Calculated properties

## gas-phase reaction Al(iBu)3 + HF → Al(iBu)2F + isobutane
PBE0-D3(BJ) results
reaction enthalpy at 298 K: -188.9 kJ/mol
reaction entropy at 298 K and 1 bar: 40 J/(mol K)

## reaction Mo(N(CH3)2)* → Mo* + N(CH3)2* on Mo(110) precovered with 10.7 O per nm², 1.12 nm² of surface per periodic cell
RPBE//rev-vdW-DF2 results
remark: the layer has a lower arrangement that the search missed; the barrier may be too high, as the path starts above the reactants' lowest state; the layer rearranges into a higher form than its reference, and a lower one may exist
reverse activation barrier from the separately adsorbed products: 1.40 eV
energy of the transition state less that on the clean surface, both relative to the gas: 1.76 eV

## a-In-Ga-O (cation ratio In:Ga = 1:1), O atom (bonded to 1 In and 2 Ga; 2.91 Å from the defect) at an O vacancy holding one H (charge -1; as H on metal; the missing O was bonded to 2 In and 1 Ga; nearest metals In at 1.8 Å, In at 2.1 Å, Ga at 2.1 Å, In at 3.7 Å and Ga at 3.7 Å)
r2SCAN results
remark: such values missed their lab check; a learned potential made the glass; metals trap two of the electrons, and in HSE06 such forms are almost never as stable as charge +1
quadrupole coupling C_Q of ¹⁷O: 4.33 MHz
field-gradient asymmetry η: 0.71

## amorphous La2Si2O7, reaction Si-O + H2O → Si-OH + H-O of one molecule with one Si-O bond, at one 1.64 Å bond picked as typical, with the attacked Si bonded to 4 O, and the leaving O to 1 Si and 2 La at angles of 95° and 118° to the bond
rev-vdW-DF2 on r2SCAN+rVV10 geometries results
remark: barely checked against measurements; a learned potential made the glass; other bonds change too; probably about 0.2 eV too low, to judge by coupled cluster on molecules; the search is unsure in glasses with a metal; the highest of 3 saddles; a higher saddle may lie on the way
transition-state energy (relative to the free gas and the empty glass): 1.18 eV

## normal O site near the interface of an amorphous Al2O3 film on amorphous InGa3Zn2O8, 3.0 Å into the amorphous Al2O3 from interface 1, total charge +1, reaction: O-H → H on another O, sought towards the channel's middle
HSE06 + transition-state theory with a kT/h prefactor results
remark: one path at one site in one model; not checked against measurements
log10 of the zero-point-corrected forward rate per second (at 125 °C): 6.4
log10 of the zero-point-corrected forward rate per second (at 400 °C): 9.3
log10 of the zero-point-corrected reverse rate per second (at 125 °C): 10.5
log10 of the zero-point-corrected reverse rate per second (at 400 °C): 11.7

## the reaction Ni(CO)* → Ni* + CO* on Al/Ni-terminated NiAl(110)
RPBE//rev-vdW-DF2 results
activation barrier from the adsorbed reactant: 0.85 eV

## gas-phase DEA reaction AsOCl2 + e⁻ → AsCl2 + O⁻
ωB97M-V//ωB97X-D3(BJ) results
remark: not checked against measurements
thermochemical threshold energy at 0 K: 1.73 eV

## Ga-substituted wurtzite Al0.75Sc0.25N (16.7% cation-site substitution), film orientation (0001), +3% biaxial strain, Al28Sc12Ga8N48 simulation cell, one quasi-random structure
r2SCAN+rVV10 results
density: 3.732 g/cm³
effective polar phonon frequency (perpendicular to c): 569 cm-1
effective polar phonon frequency (along c): 458 cm-1